## Mg2ZnTe3 [Cc]
r2SCAN meta-GGA results
density: 4.30 g/cm3
energy above the lowest-energy combination of other phases: 13 meV per atom
cohesive energy Ec: 2.83 eV/atom

## MgCrO4 [Cmcm]
r2SCAN meta-GGA results
density: 3.22 g/cm3
energy above the lowest-energy combination of other phases: -82 meV per atom
cohesive energy Ec: 5.04 eV/atom

## Ca6VO8 [Fm-3m]
r²SCAN+U results
density: 3.36 g/cm3
energy above the lowest-energy combination of other phases: 28 meV per atom

## HgTi(AsO4)2 [C2/m]
r2SCAN meta-GGA results
density: 5.05 g/cm3
energy above the lowest-energy combination of other phases: 0 meV per atom
cohesive energy Ec: 4.49 eV/atom

## Ni2(TeO3)Cl2 [P2_1/m]
r²SCAN+U results
density: 4.58 g/cm3
energy above the lowest-energy combination of other phases: 15 meV per atom

## Cd2GeTe4 [I-4]
r²SCAN+rVV10 results
density: 5.84 g/cm3
energy above the lowest-energy combination of other phases: 5 meV per atom
cohesive energy Ec: 2.70 eV/atom

## Sr8Bi5As [I-4]
r2SCAN meta-GGA results
density: 5.95 g/cm3
energy above the lowest-energy combination of other phases: 38 meV per atom
cohesive energy Ec: 3.16 eV/atom
DOS(EF): 0.76 per eV per atom

## La6P5 [C2/m]
r2SCAN meta-GGA results
density: 4.98 g/cm3
energy above the lowest-energy combination of other phases: -15 meV per atom
cohesive energy Ec: 5.36 eV/atom
DOS(EF): 0.42 per eV per atom

## YNi5B2 [Immm]
r2SCAN meta-GGA results
density: 7.61 g/cm3
energy above the lowest-energy combination of other phases: 19 meV per atom
cohesive energy Ec: 5.40 eV/atom
DOS(EF): 0.49 per eV per atom

## ScFeCo2 [Fm-3m]
r2SCAN meta-GGA results
density: 6.84 g/cm3
energy above the lowest-energy combination of other phases: 72 meV per atom
cohesive energy Ec: 4.73 eV/atom
DOS(EF): 0.26 per eV per atom

## Ba8Bi4O3 [I4/mmm]
r²SCAN+rVV10 results
density: 6.27 g/cm3
energy above the lowest-energy combination of other phases: 96 meV per atom
cohesive energy Ec: 4.22 eV/atom
DOS(EF): 0.67 per eV per atom

## TaFeB [P-62m]
r2SCAN meta-GGA results
density: 12.51 g/cm3
energy above the lowest-energy combination of other phases: 29 meV per atom
cohesive energy Ec: 6.81 eV/atom
DOS(EF): 0.39 per eV per atom

## B35 FeGe
r²SCAN+rVV10 results
density: 7.38 g/cm3
energy above the lowest-energy combination of other phases: 51 meV per atom
cohesive energy Ec: 4.51 eV/atom
DOS(EF): 0.66 per eV per atom

## BiCrO4F [P2_1/c]
r²SCAN+U results
density: 5.77 g/cm3
energy above the lowest-energy combination of other phases: -13 meV per atom

## Nb3SBr4Cl3 [P3m1]
r²SCAN+rVV10 results
density: 4.64 g/cm3
energy above the lowest-energy combination of other phases: -7 meV per atom
cohesive energy Ec: 4.43 eV/atom

## Suzuki-type Na6MnCl8
r2SCAN meta-GGA results
density: 2.27 g/cm3
energy above the lowest-energy combination of other phases: -4 meV per atom
cohesive energy Ec: 3.35 eV/atom